According to rev-vdW-DF2, SiH2Cl on the Si-terminated tetragonal MoSi2(112) surface at an initial I coverage of 5.6 atoms/nm² (surface cell area 1.24 nm²) (remark: the surface itself rearranges; the layer rearranges into a higher form than its reference, and a lower one may exist; an adsorbed state may be short-lived; the search may have missed a lower arrangement of the layer) has a shortest bond from adsorbate Si to surface Si of 2.37 Å, a Si-H bond length within the adsorbate of 1.49 Å and a Si-Cl bond length within the adsorbate of 2.10 Å.
According to rev-vdW-DF2, adsorbed SiH3SiHSiH3 on Me-amd-precovered (1.9 nm⁻²) Ni/Si-terminated NiSi(111) (1.54 nm² cell, Me-amd: N,N'-dimethylacetamidinate) (remark: the layer rearranges into a higher form than its reference, and a lower one may exist; the search may have missed a lower arrangement of the layer) has a shortest bond from adsorbate Si to surface Si of 2.37 Å, a longest Si-H bond length within the adsorbate of 1.51 Å and a Si-Si bond length within the adsorbate of 2.35 Å.
According to rev-vdW-DF2, SiF on the Si-terminated tetragonal WSi2(112) surface at an initial O coverage of 12.1 atoms/nm² (surface cell area 1.24 nm²) (remark: the surface itself rearranges; the layer rearranges into a higher form than its reference, and a lower one may exist; an adsorbed state may be short-lived; may include a further rebuilding of the surface) has a shortest bond from adsorbate Si to surface Si of 2.36 Å, a shortest bond from adsorbate Si to surface W of 2.56 Å and a F-Si bond length within the adsorbate of 1.62 Å.
At the rev-vdW-DF2 level, SiHCl2 adsorbed on Si-terminated NiSi2(111) precovered with 1.7 PF3 per nm² (1.15 nm² cell) (remark: an adsorbed state may be short-lived) shows a shortest bond from adsorbate Si to surface Si of 2.34 Å, a Cl-Si bond length within the adsorbate of 2.08 Å and a Si-H bond length within the adsorbate of 1.49 Å.
According to rev-vdW-DF2, SiHCl2(ads) on TaSi2(10-12) with Si termination and a precoverage of 11.8 Si/nm² (surface cell area 1.53 nm²) has a shortest bond from adsorbate Si to surface Si of 2.34 Å, a longest Cl-Si bond length within the adsorbate of 2.08 Å and a Si-H bond length within the adsorbate of 1.49 Å.
According to rev-vdW-DF2, SiFI2 adsorbed on Si-terminated Mo5Si3(110) has a shortest bond from adsorbate Si to surface Si of 2.53 Å, a shortest bond from adsorbate I to surface Mo of 2.83 Å, a F-Si bond length within the adsorbate of 1.64 Å and a Si-I bond length within the adsorbate of 2.91 Å.
At the rev-vdW-DF2 level, SiH3SiHSiH3 adsorbed on a silicon-terminated C54 TiSi2(111) surface already carrying 1.7 C6H6 per square nanometer (surface cell area 1.82 nm²) (remark: an adsorbate has partly split) shows a shortest bond from adsorbate Si to surface Si of 2.41 Å, a shortest bond from adsorbate Si to surface Ti of 2.64 Å, a shortest bond from adsorbate H to surface Ti of 1.89 Å, a longest Si-H bond length within the adsorbate of 1.64 Å and a longest Si-Si bond length within the adsorbate of 2.80 Å.
According to rev-vdW-DF2, SiH3SiH2SiH2 adsorbed on Si-terminated PtSi(011) (axes b < a < c) precovered with 4.4 PF3 per nm² (surface cell area 1.58 nm²) (remark: an adsorbed state may be short-lived; the layer has a lower arrangement that the search missed; the search may have missed a lower arrangement of the layer) has a shortest bond from adsorbate Si to surface Si of 2.38 Å, a longest Si-H bond length within the adsorbate of 1.51 Å and a longest Si-Si bond length within the adsorbate of 2.36 Å.
At the rev-vdW-DF2 level, SiI2 on δ-Ni2Si(100) in the b < a < c setting, Ni-terminated, precovered with Si (13.4 nm⁻²) (surface cell area 1.05 nm²) (remark: the surface itself rearranges) shows a shortest bond from adsorbate Si to surface Si of 2.37 Å and a I-Si bond length within the adsorbate of 2.52 Å.